DFT results

Sn2ZrTiO6 (Pmm2) was studied in DFT-r2SCAN, where its enthalpy of formation equals -2.52 eV atom⁻¹. RbBH8O7 (P-1, no. 2) was studied in r2SCAN+D3(BJ) (remark: doubtful: it includes the strain energy of another functional's geometry), where its enthalpy of formation equals -1.31 eV atom⁻¹.